First-principles data

| Crystal | System | Functional | Remark | G_rel of the reactant complex (RC) at 25 °C, with the infinitely separated reactants set to zero [kJ/mol] | Gibbs energy of activation Δ‡G from separated reactants (hafnium–oxygen bond cleavage, T = 25 °C) [kJ/mol] | ΔG(separated reactants → product complex) at 25 °C [kJ/mol] |
|---|---|---|---|---|---|---|
| the aqueous cleavage of the Hf-O bond of Hf(OSiH3)2(OH)-OSiH3 (a cluster model of a silicate of Hf) by acid hydrolysis with H3O⁺ | 3 further explicit waters, etchant at 1 mol/L, hydrolysis | ωB97M-V/SMD//B3LYP-D4 | this method missed its lab check; includes the metal's uptake of water; the metal may hold too few waters; forms with a further bridge, which can be much lower, were left out | -68.6 | -12.3 | -31.5 |